We ran DFT (PBEsol) on Cu substituting for Au in WPt6Au (P4/mmm) (1 in 4) and found that its substitutional energy is -0.38 eV.
We ran MACE-MPA-0 (machine-learned potential) on a tellurium-for-sulfur substitution (site 4 of 4) in triclinic K4PdP2S8 (P-1) (1 in 16) and found that its substitutional energy is 0.70 eV.
We ran MACE-MPA-0 (machine-learned potential) on a bismuth-for-tin substitution in suredaite (PbSnS3) (1 in 8) (remark: doubtful: it includes the strain energy of another functional's geometry) and found that its substitutional energy is 0.71 eV.
We ran DFT (r2SCAN) on a silicon-for-aluminum substitution (4-fold site) in monoclinic MgInAlO4 (Cm) (1 in 4) and found that its substitutional energy is 2.58 eV.
We ran hybrid DFT (HSE06) on a gold-for-platinum substitution (site 1 of 4) in tetragonal RuPt9Pd2 (P4/mmm) (1 in 18) (remark: doubtful: it includes the strain energy of another functional's geometry) and found that its substitutional energy is 0.67 eV.
We ran optB86b-vdW on Sn substituting for Sb (site 4 of 6) in a sheet of Sb2SSeTe (1 in 18) (remark: doubtful: it includes the strain energy of another functional's geometry) and found that its substitutional energy is 0.34 eV.
When a boron-for-carbon substitution (site 2 of 7) in monoclinic TiHf5NbC7 (Cm) (1 in 21) is calculated with hybrid DFT (HSE06), the substitutional energy is 0.93 eV.
We ran hybrid DFT (HSE06) on a tungsten-for-niobium substitution in cubic Nb3Rh (Pm-3n) (1 in 24) and found that its substitutional energy is 0.73 eV.